RbC2N3 in Pbcm, neutral Rb vacancy, 24-atom cell; PBEsol; total spin magnetic moment of the cell: 0.999 μ_B; maximum local spin moment: 0.086 μ_B
potassium fluoride, (110)-oriented film, roughly 11 Å in thickness, outermost K sites occupied by Na; r²SCAN; electron affinity: 1.14 eV
NaLiN2O6 in R-3; PBE; Hill shear modulus: 17.42 GPa; VRH Young's modulus: 44.25 GPa; maximum phonon frequency at Γ (simulation cell): 1365 1/cm; alloy formation enthalpy from the R-3c parent compounds NaNO3 and LiNO3: 0.933 meV atom⁻¹; Poisson's ratio (Hill): 0.270; longitudinal wave speed cL in a polycrystal: 4.977 km s⁻¹
rhombohedral CoRu in #166, (11-20) facet, 9.0 Å slab; SevenNet-l3i5 (machine-learned potential); specific surface energy: 2.61 J m⁻²
monoclinic TaAsP in #12; r²SCAN; shortest nearest-neighbor distance: 2.231 Å
monoclinic WAsBr in #6; r2SCAN+D3(BJ); average bond length from Br to its 3 closest atoms: 2.627 Å
orthorhombic Li2Mg in #63, (100) facet, 9.8 Å slab; BLYP; theoretical energy band gap: 0.00 eV
rhombohedral La2CeIr9 in #160; PBEsol; formation energy: -0.49 eV atom⁻¹
Ti2HfCN2 in P3m1, W substituting for Hf, 1 in 4; PBEsol; energy of substitution: 2.45 eV
MnVO4 in P21/c, (001) surface, 7.3 Å film; PBE; IP: 6.09 eV
cubic niobium metal in #229, (110) facet, 4.6 Å slab; EAM (force field); specific surface energy: 1.96 J m⁻²; vs experiment: Nb (Im-3m): mean surface energy = 2.1 J/m² (high temperature, printed temperature unit doubtful)
GePtS2Se2, Se-site Sb in a sheet, on 1 of 12 sublattice sites; HSE06 (remark: doubtful); electron affinity: 5.69 eV
trigonal LiSbTe2 in #164, neutral interstitial Sb, 36-atom supercell, elemental reference states; r²SCAN (remark: doubtful: it includes the strain energy of another functional's geometry); energy of formation: 3.14 eV
hexagonal Sc2Al in #194, (10-10) facet, 16.8 Å slab; r²SCAN; WF: 3.70 eV
hexagonal NaSnSb in #186, neutral Cu interstitial defect, 24-atom supercell, elemental reference states; PET-OMat-S+D3(BJ) (machine-learned potential); energy of formation: 0.66 eV
Ge2SiN4 in P21/m, (010) surface, 4.5 Å film; LDA; specific surface energy: 2.70 J m⁻²
diamond (carbon), (111) facet, 16.4 Å film with H-terminated surfaces; r²SCAN; γ (relative to bulk and molecular H2): -0.954 J m⁻²
W2Mo3 in C2/m, (100) surface, 12.8 Å film; PBEsol; average nearest-neighbor distance: 2.615 Å; vertical distance between the film's topmost and bottommost nuclei: 11.18 Å; shortest nearest-neighbor distance: 2.511 Å
Cu4SbAs in P4mm, Si substituting for As, 1 in 4; PBEsol; unit-cell parameter a: 3.850 Å; lattice parameter c: 5.943 Å; average distance from the dopant site to its 9 nearest neighbors: 2.559 Å; relative change in mean atomic volume: -0.929 %
inverse spinel Mg2SnO4 in Imma, Cu substituting for Mg (4-fold site), 1 in 8; PBE; theoretical largest spacing between adjacent energy levels near the Fermi level: 1.408 eV; theoretical E_gap (HOMO-LUMO): 0.000 eV
cubic LiSrTiH6 in #216, Ti-site Pt, on 1 of 4 sublattice sites; PBEsol; unit-cell parameter a: 7.530 Å; average distance from the dopant site to its 6 nearest neighbors: 1.644 Å; relative change in mean atomic volume: -1.447 %
rhombohedral In2PSb in #166; MACE-MPA-0 (machine-learned potential) (remark: without LO-TO splitting); highest Γ-point phonon frequency: 160 1/cm
A15 trichromium silicide, Cr-site Ti, on 1 of 24 sublattice sites; LDA (remark: doubtful: it includes the strain energy of another functional's geometry); energy of substitution: -0.26 eV
monoclinic W2SeTe3 in #12, nanosheet, 1-layer slab; GLLB-SC; theoretical energy band gap: 1.68 eV